DFT results

According to HISS, the W(Al) defect (6-fold site) in delta-Al3Pd2 (space group P-3m1) (2.38% W) has a density of electronic states g(E) within roughly 0.4 eV on either side of the Fermi level of 0.204 states/eV per atom.

According to vdW-DF3-opt2, the Pd(Al) defect in cubic AlPt3 (1 in 8) has a density of electronic states g(E) within roughly 0.4 eV on either side of the Fermi level of 0.762 states/eV per atom.

At the r2SCAN level, the Fe(Co) defect in Heusler GaMnCo2 (1 in 16) shows a density of electronic states g(E) within roughly 0.4 eV on either side of the Fermi level of 0.714 states/eV per atom, a degree of spin polarisation around E_F of -0.23 %, a net μ_spin per cell of 39.65 Bohr magnetons and a largest single-site spin moment (m_max) of 3.099 Bohr magnetons.

According to rVV10, the neutral V(Se) defect (site 5 of 8) in ordered NbW0.5Mo0.5Se4 (space group P1) (24-atom cell) has a density of electronic states g(E) within roughly 0.4 eV on either side of the Fermi level of 0.449 states/eV per atom.